formula, symmetry, method, computed VBM-to-CBM gap of the insulating spin channel [eV]
Ag2Mn3S6, No. 12, DFT-r2SCAN, 1.20
Eu2UO5, C2/c, DFT-r2SCAN, 3.71
MnNa3Pu2Te6, No. 12, r2SCAN+rVV10, 2.07
ordered NaHg0.5Cd0.5F4, No. 2, DFT-r2SCAN, 1.27
Cu5O12P2, No. 14, DFT-r2SCAN, 0.40
N3Np2, No. 206, DFT-r2SCAN, 2.49
Na5CmO5, No. 12, DFT-r2SCAN, 3.36
Ba5H4S2, R-3m, r2SCAN+rVV10, 2.64
PdHBr4, C2/c, r2SCAN+rVV10, 1.10
Mn3AsO8, P63mc, r2SCAN+U, 3.68
AlCr4Se8, F-43m, DFT-r2SCAN, 1.22
IPa2Se4, No. 46, r2SCAN+rVV10, 1.09